Calculated properties

1. Ti3Fe8Al in No. 160: r²SCAN minimum Fe–Fe interatomic distance 2.39 angstrom, closest Ti–Fe contact distance 2.78 angstrom, closest Fe–Al contact distance 2.81 angstrom
2. Eu6NbO12 in No. 148: r²SCAN closest Nb–O contact distance 2.01 angstrom, closest Eu–O contact distance 2.22 angstrom
3. Zr6Mn7 in C2/m: r²SCAN minimum Mn–Mn interatomic distance 2.59 angstrom, minimum Zr–Zr interatomic distance 2.83 angstrom
4. Na2NiNpO6 in No. 139: r2SCAN+U closest Ni–O contact distance 1.87 angstrom, closest Np–O contact distance 1.93 angstrom, closest Na–O contact distance 2.75 angstrom
5. RbNbS6 in No. 9: r2SCAN+rVV10 minimum S–S interatomic distance 2.05 angstrom, closest Nb–S contact distance 2.50 angstrom, closest Rb–S contact distance 3.35 angstrom
6. TiNbAl in No. 62: r²SCAN closest Nb–Al contact distance 2.75 angstrom, closest Ti–Al contact distance 2.75 angstrom
7. Mn5V(PO4)6 in P1: r2SCAN+U closest P–O contact distance 1.49 angstrom, closest Mn–O contact distance 1.85 angstrom, closest V–O contact distance 1.85 angstrom
8. VPt5P in No. 123: r²SCAN closest Pt–P contact distance 2.44 angstrom, closest V–Pt contact distance 2.77 angstrom
9. Cs2IrCl2F4 in No. 139: r2SCAN+rVV10 closest Ir–F contact distance 1.93 angstrom, closest Ir–Cl contact distance 2.34 angstrom, closest Cs–F contact distance 3.25 angstrom
10. C12H16Cl2CuN4O2 in P-1: r2SCAN+rVV10 closest H–C contact distance 1.08 angstrom, closest N–C contact distance 1.32 angstrom, closest C–O contact distance 1.33 angstrom, closest N–Cu contact distance 2.01 angstrom, closest Cu–Cl contact distance 2.29 angstrom
11. NH4LiPO3F in No. 14: r2SCAN+rVV10 closest N–H contact distance 1.03 angstrom, closest P–O contact distance 1.51 angstrom, closest P–F contact distance 1.60 angstrom, closest Li–O contact distance 1.89 angstrom
12. RhSbTe in No. 198: r²SCAN closest Rh–Sb contact distance 2.66 angstrom, closest Rh–Te contact distance 2.68 angstrom
13. NiMn2O4 in No. 74: r2SCAN+U closest Mn–O contact distance 1.90 angstrom, closest Ni–O contact distance 2.03 angstrom
14. Ca3Pt4Sn4 in I-43m: r²SCAN closest Pt–Sn contact distance 2.50 angstrom, closest Ca–Sn contact distance 3.33 angstrom
15. BaSc2Bi2S in P4/mmm: r2SCAN+rVV10 closest Sc–S contact distance 2.45 angstrom, closest Sc–Bi contact distance 3.11 angstrom, closest Ba–S contact distance 3.59 angstrom
16. Ca3Rh4P4 in No. 71: r²SCAN closest Rh–P contact distance 2.27 angstrom, minimum P–P interatomic distance 2.28 angstrom, closest Ca–P contact distance 2.99 angstrom, closest Ca–Rh contact distance 3.04 angstrom
17. Ti3SnC in No. 63: r²SCAN closest Ti–C contact distance 2.11 angstrom, closest Ti–Sn contact distance 2.86 angstrom
18. CsSeS in No. 2: r2SCAN+rVV10 closest Se–S contact distance 2.19 angstrom, closest Cs–S contact distance 3.50 angstrom
19. SrFePdAs2 in No. 119: r²SCAN closest Fe–As contact distance 2.47 angstrom, closest Pd–As contact distance 2.47 angstrom, closest Sr–As contact distance 3.35 angstrom
20. C4H14Na2O9S4 in No. 7: r2SCAN+rVV10 closest H–O contact distance 0.97 angstrom, closest H–C contact distance 1.09 angstrom, closest O–S contact distance 1.46 angstrom, closest C–S contact distance 1.78 angstrom, closest Na–O contact distance 2.29 angstrom
21. ordered MgTe0.8S0.2 in No. 156: r2SCAN+rVV10 closest Mg–S contact distance 2.42 angstrom, closest Mg–Te contact distance 2.75 angstrom
22. NaBiMgCl6 in No. 163: r2SCAN+rVV10 closest Mg–Cl contact distance 2.51 angstrom, closest Bi–Cl contact distance 2.72 angstrom, closest Na–Cl contact distance 2.81 angstrom
23. Ti2Co2BiSb in Pm: r²SCAN closest Ti–Co contact distance 2.47 angstrom, closest Co–Sb contact distance 2.52 angstrom, closest Co–Bi contact distance 2.57 angstrom
24. CePd2P2 in No. 139: r²SCAN minimum P–P interatomic distance 2.24 angstrom, closest Pd–P contact distance 2.49 angstrom, closest Ce–P contact distance 3.13 angstrom
25. Nb2MoRh9 in No. 123: r²SCAN closest Mo–Rh contact distance 2.69 angstrom, minimum Rh–Rh interatomic distance 2.69 angstrom, closest Nb–Rh contact distance 2.72 angstrom
26. BaLaMnSe4 in No. 63: r2SCAN+rVV10 closest Mn–Se contact distance 2.43 angstrom, closest La–Se contact distance 2.97 angstrom, closest Ba–Se contact distance 3.09 angstrom
27. C3H5N7O7 in No. 7: r2SCAN+rVV10 closest H–O contact distance 0.99 angstrom, closest H–N contact distance 1.03 angstrom, closest C–H contact distance 1.08 angstrom, closest O–N contact distance 1.22 angstrom, minimum N–N interatomic distance 1.28 angstrom, closest C–N contact distance 1.34 angstrom
28. CaNiSi2O6 in C2/c: r2SCAN+U closest Si–O contact distance 1.59 angstrom, closest Ni–O contact distance 2.06 angstrom, closest Ca–O contact distance 2.33 angstrom
29. Ag2HgCl4 in No. 121: r2SCAN+rVV10 closest Hg–Cl contact distance 2.52 angstrom, closest Ag–Cl contact distance 2.57 angstrom
30. ScMn6Si6 in No. 191: r²SCAN minimum Si–Si interatomic distance 2.42 angstrom, closest Mn–Si contact distance 2.43 angstrom, closest Sc–Si contact distance 2.70 angstrom
31. C6H18N4O7S2 in No. 2: r2SCAN+rVV10 closest C–H contact distance 1.08 angstrom, closest O–N contact distance 1.25 angstrom, closest O–S contact distance 1.43 angstrom, closest C–N contact distance 1.49 angstrom, closest N–S contact distance 1.57 angstrom
32. MnAu2 in No. 139: r²SCAN closest Mn–Au contact distance 2.78 angstrom